DFT results

With r²SCAN, we obtain for GaAl4P5 [Cmc2_1, #36] an E_f of -0.69 eV per atom.